DFT results

Compound	Space group	Case	Functional	Result
W₈V	I4/mmm	-	optB88-vdW	average DOS within approximately ±0.2 eV of the Fermi level 0.446 states/eV per atom
Mn2Ni4Zn3	C2/m	-	DFT (PBEsol)	average DOS within approximately ±0.2 eV of the Fermi level 0.520 states/eV per atom; near-E_F spin polarization 7.61 %; shear modulus (VRH average) 64.84 GPa; polycrystalline Young's modulus (Hill) 172.0 GPa; maximum local spin moment 3.131 μ_B; ν (Hill average) 0.327
TiBi2	I4/mcm	(101) surface, 4.5 Å film	r2SCAN+rVV10	average DOS within approximately ±0.2 eV of the Fermi level 0.635 states/eV per atom
Rh₂Mg	-	(10-10)-oriented film, t ≈ 13 Å, outermost Mg atoms replaced with Cd	vdW-DF-C09	average DOS within approximately ±0.2 eV of the Fermi level 0.919 states/eV per atom
Ag₃Ti₄	I4/mmm	(110) facet, 6.1-Å-thick slab	DFT (r2SCAN)	average DOS within approximately ±0.2 eV of the Fermi level 1.433 states/eV per atom
InAg	P6/mmm	-	r2SCAN+SOC	average DOS within approximately ±0.2 eV of the Fermi level 0.354 states/eV per atom
ScZr5Rh6	Cmmm	(010) surface, 13.8 Å film	HSEsol	average DOS within approximately ±0.2 eV of the Fermi level 0.470 states/eV per atom
GaCu₂RuSc₄	R-3m	(10-10) facet, 6.6-Å-thick slab	BEEF-vdW	average DOS within approximately ±0.2 eV of the Fermi level 0.777 states/eV per atom